DFT results

We ran CCSD(T)//ωB97X-D3(BJ) on the gas-phase dissociative ionization e⁻ + ZnHEt → ZnEt + H⁺ + 2 e⁻ (remark: not checked against measurements) and found that its thermodynamic threshold (T = 0 K) is 16.94 eV. When a Zn atom (bonded to 4 O; 3.18 Å from the defect) at interstitial H (charge -1; as H on metal; nearest metals Zn at 1.6 Å, Zn at 1.8 Å, In at 2.7 Å, Zn at 3.2 Å and Zn at 3.6 Å) in amorphous InGaZnO4 quenched at 270 K/ps is calculated with DFT-r2SCAN (remark: not checked against measurements; a learned potential made the glass; the structure isn't a minimum in HSE06; usually not the lowest form at this charge; without the cell's charged background, about 0.2 eV higher per unit of positive charge; with the core hole its sign may differ), the Zn 1s BE shift (initial state only) vs. mean Zn BE of the defect-free film is 0.25 eV and the initial-state Zn 1s core-level shift (CLS) from the same atom's binding energy in the pristine structure is -0.02 eV. We ran a collision-limit estimate on PBE0-D3(BJ) on the gas-phase reaction LaCp2(iPr) → LaCp2 + iPr (remark: not checked against measurements) and found that its upper bound on log10(k∞/s⁻¹) at 200 °C is -4.7, its upper bound on log10(k∞/s⁻¹) at 300 °C is -0.5 and its upper bound on log10(k∞/s⁻¹) at 400 °C is 2.5. We ran r²SCAN+rVV10 on a 3-layer stack of BN in Ab Bc Ab stacking (sites lettered from the bottom, anions in capitals) (remark: not checked against measurements) and found that its projected weight of the lowest-energy conduction band state on layer 2 from the bottom is 66 % and its projected weight of the lowest-energy conduction band state on layer 3 from the bottom is 17 %.